Computed values

SCAN+rVV10 predicts that CsPbO6I (P312) (at 20 GPa) has a theoretical smallest direct gap of 1.426 eV.

SevenNet-l3i5 (machine-learned potential) predicts that HfNbF6 (Fm-3m) (remark: without LO-TO splitting) has a top optical phonon of 561 cm⁻¹.

MACE-MPA-0 (machine-learned potential) predicts that Ba₂ZrTiN₄ (P4mm) (-1.2% biaxial strain in the (001) plane) (remark: without LO-TO splitting) has a top optical phonon of 710 cm⁻¹.

vdW-DF3-opt1 gives HfIrCu (Cmcm) (+1.6% biaxial strain in the (010) plane) a density of states within about 0.2 eV of the Fermi level of 0.567 states/eV per atom, an energy relative to the unstrained cell of 5.966 meV/atom and a mean in-plane stress, positive in tension of 4.195 GPa.

PET-OMat-S (machine-learned potential) predicts that TaVN₂ (Cmc2₁) has a shear modulus (Hill average) of 226.2 GPa, a Young's modulus (Hill average) of 554.4 GPa, a Poisson's ratio (Hill average) of 0.226, a longitudinal speed of sound in a polycrystal of 7.636 km/s, a transverse speed of sound in a polycrystal of 4.544 km/s and an elastic Debye temperature of 698.7 K.

GGA-PBEsol gives GaScO₃ (R3c) a theoretical smallest direct gap of 3.965 eV.

SG4 gives RbN₃ (R3̄m) (remark: doubtful) a hole mass (harmonic mean over directions) of 2.391 m_e.

rMS-RPBEl gives La₂O₃ (R3̄c) a theoretical band gap of 4.2 eV. In the lab, La2O3 (P-3m1) shows a band gap of 6.0 eV (approximate).

evGW0@PBEsol gives LaScCu2O4 (P-3m1) a theoretical band gap of 4.2 eV.

r2SCAN+rVV10 predicts that ZrMnCoGe (F4̄3m) (+3% biaxial strain in the (001) plane, other dimensions held) has a theoretical smallest direct gap of 0.390 eV.

SevenNet-l3i5 (machine-learned potential) gives Cs6OTe2 (Fm-3m) (remark: without LO-TO splitting) a top optical phonon of 190 cm⁻¹.

LDA gives HgAlSF (P3m1) a hole mass (harmonic mean over directions) of 0.575 m_e.

SevenNet-0 (machine-learned potential) predicts that BeHgCdTe3 (Imm2) (remark: without LO-TO splitting) has a top optical phonon of 425 cm⁻¹.

GGA-PBEsol gives Au₃SnSb₂ (I4/mmm) an energy of formation of -0.1 eV per atom.

mBEEF predicts that NaLiAl₂Te₄ (I4̄) has a mean electron mass of 0.63 electron masses.

SevenNet-0 (machine-learned potential) predicts that Ca2ZnCd3Ga2Al2 (C2) has a lowest optical phonon at the zone centre (negative if imaginary) of 33.71 cm⁻¹.

HSE06 predicts that AgInGeSe4 (I-4) (+0.5% uniaxial strain along [001]) has a volume of 27 Å³ per atom.

GGA-PBEsol predicts that HfTi₂Au (P4/mmm) has a density of states within about 0.2 eV of the Fermi level of 0.958 states/eV per atom, a mean Fermi velocity of 2.333 10⁵ m/s, a shear modulus (Hill average) of 53.11 GPa, a Young's modulus (Hill average) of 140.5 GPa, an elastic constant C11 of 216.5 GPa and an elastic constant C12 of 70.17 GPa.

GGA-PBEsol predicts that CuAu-ordered Ga₀.₅Al₀.₅N has an energy of formation of -1.1 eV per atom.

LDA predicts that half-Heusler TiRhSb has a volume of 18 Å³ per atom.

GGA-PBEsol gives Ra₂LaSbO₆ (R3̄) (+0.75% uniaxial strain along [11-20]) a lattice constant a of 6.152 Å, a lattice constant c of 14.98 Å, a density of 8.165 g/cm³, a mean distance to the nearest neighbour of 2.229 Å, a shortest distance from Ra to its first shell of neighbours of 2.942 Å and a longest distance from Ra to its first shell of neighbours of 3.241 Å.

HSE06 gives MgAg₂SiS₄ (I4̄) a theoretical smallest direct gap of 3.222 eV and a hole mass (harmonic mean over directions) of 1.050 m_e.

r²SCAN gives Sr₄SnSe₅ (R3̄m) a hole mass (harmonic mean over directions) of 2.502 m_e.

r2SCAN+rVV10 gives Zr₃TiP₂Te₄ (Pm) (on the lattice of Zr3TiP2Se4) a density of states within about 0.2 eV of the Fermi level of 0.400 states/eV per atom.